DFT results

We ran PBEsol on In3AlMn2 (Fmmm) (remark: doubtful: the cell and its end members may not have kept one structure) and found that its energy of mixing ΔE_mix (reference states: MnAl2 and MnIn2, both in space group P4/mmm) is 44.80 meV/atom.
When Pd2WV (Cmmm) is calculated with WC, the density of electronic states g(E) within roughly 0.2 eV on either side of the Fermi level is 0.903 states/eV per atom and the average vF is 3.538 10⁵ m/s.
When Hf3CN2 (I4/mmm) is calculated with MS0, the atomic volume is 12 Å3/atom.
When CaMg3 (Fm-3m) is calculated with optB88-vdW, the density of electronic states g(E) within roughly 0.2 eV on either side of the Fermi level is 0.604 states/eV per atom and the average vF is 6.214 10⁵ m/s.
When Al8P5Sb3 (Pm) is calculated with MACE-MPA-0+D3(BJ) (machine-learned potential), the atomic volume is 23 Å3/atom.
We ran HSE06 on Cs3FrI4 (Cmmm) (remark: without LO-TO splitting) and found that its top zone-centre optical mode is 60 cm⁻¹.
When IrPdCuGa (F-43m) (at 2.5 GPa) is calculated with HSE12s (remark: without LO-TO splitting), the top zone-centre optical mode is 223 cm⁻¹.
When HgMg3Se4 (Cmmm) is calculated with r2SCAN, the atomic volume is 22 Å3/atom.
We ran r2SCAN+D4 on Cs2RbKI4 (Cmmm) and found that its formation enthalpy is -1.9 eV per atom.
We ran HSE06 on AlPdNiMg (I4/mmm) and found that its formation enthalpy is -0.7 eV per atom.
We ran PET-OMat-S+D3(BJ) (machine-learned potential) on In2Y2Se5S (Cm) (-1.5% uniaxial strain along [001]) (remark: without LO-TO splitting) and found that its top zone-centre optical mode is 285 cm⁻¹.
When InZr4O2S (P-6m2) is calculated with PBEsol (remark: doubtful), the phonon-limited basal-plane resistivity at room temperature is 176.0 uOhm cm, the phonon contribution to the c-axis resistivity at room temperature is 185.4 uOhm cm, the e-ph coupling constant is 1.015 and the electronic mean free path ℓ at room temperature is 1.368 nm.
When InNi2Ti (Fm-3m) is calculated with AM05, the density of electronic states g(E) within roughly 0.2 eV on either side of the Fermi level is 0.865 states/eV per atom and the average vF is 2.881 10⁵ m/s.
We ran r2SCAN on Ba4SiGeTe4Se4 (Pm) and found that its wavenumber of the lowest-lying optical phonon at the Brillouin zone centre (negative if imaginary) is -40.52 cm⁻¹, its direction-averaged optical dielectric constant is 6.090 and its n_avg (long-wavelength limit, mean over directions) is 2.468.
When ZnCaO2 (P4/mmm) is calculated with GW (G0W0@PBE), the calculated energy gap is 1.6 eV.
When Lu2Pd2PBiO2 (P4mm) is calculated with PBEsol, the C33 is 84.86 GPa, the C44 is 14.19 GPa, the Poisson's ratio (Voigt–Reuss–Hill average) is 0.369, the longitudinal sound speed in the polycrystalline material is 3.340 km/s, the isotropic aggregate VS is 1.522 km/s and the θD from the mean sound velocity is 196.7 K.
We ran r2SCAN on vacancy-ordered double perovskite PbCs2Cl6 and found that its formation enthalpy is -1.6 eV per atom.
We ran rev-vdW-DF2 on Ca2SCl2 (P-3m1) (remark: doubtful) and found that its average lattice thermal conductivity at room temperature is 5.306 W m⁻¹ K⁻¹, its c-axis lattice thermal conductivity at room temperature is 1.466 W m⁻¹ K⁻¹ and its isotopically pure lattice thermal conductivity κ_pure at room temperature, averaged over x, y and z is 5.411 W m⁻¹ K⁻¹.
We ran PBEsol on InBNP (Pmc21) (remark: without LO-TO splitting) and found that its top zone-centre optical mode is 894 cm⁻¹.
When Al3NiCuRu (P3m1) is calculated with HSE06, the calculated energy gap is 0.0 eV.
We ran r2SCAN+D3(BJ) on SnGaAg2Sr (Imm2) and found that its density of electronic states g(E) within roughly 0.2 eV on either side of the Fermi level is 0.446 states/eV per atom.
When Hg3CdS3Te (R3m) is calculated with HSE06, the formation enthalpy is -0.3 eV per atom.
We ran r2SCAN+rVV10 on SnPb2STe2 (P3m1) (+1.6% biaxial strain in the (0001) plane, other dimensions held) and found that its strain energy per atom is 4.925 meV/atom and its direction-averaged in-plane stress σip (positive for tension) is 1.544 GPa.
We ran WC on RuW3CN3 (P-6m2) (on the lattice of NbW3CN3) and found that its density of electronic states g(E) within roughly 0.2 eV on either side of the Fermi level is 0.613 states/eV per atom.
We ran r2SCAN on PbSn2SiO8 (Cmm2) and found that its atomic volume is 11 Å3/atom.
We ran HSE06 on PtTiZr (P4/nmm) and found that its atomic volume is 18 Å3/atom.
When InGe2 (C2/m) is calculated with r2SCAN, the atomic volume is 21 Å3/atom.
When ZnPtLa (P-6m2) is calculated with PBEsol, the C13 is 64.17 GPa, the C33 is 95.94 GPa, the C44 is 23.33 GPa, the directionally averaged bare plasma frequency is 4.621 eV, the basal-plane Drude plasma energy ħω_p is 4.851 eV and the bare c-axis plasma frequency ωp,c is 4.123 eV.
When Pd5V (Cmmm) is calculated with PBEsol, the K0 is 210 GPa.
We ran SevenNet-l3i5+D3(BJ) (machine-learned potential) on AlInSe3 (C2/m) (at 6 GPa) (remark: doubtful: it relaxed to a cell whose proportions differ from the given one's by over 8%; without LO-TO splitting) and found that its top zone-centre optical mode is 421 cm⁻¹.
When Al2Ga2BAs5 (R3m) is calculated with r2SCAN, the formation enthalpy is -0.3 eV per atom.
When BeMg3SeTe3 (Pmm2) is calculated with HSE06, the calculated direct gap Eg,dir is 2.928 eV.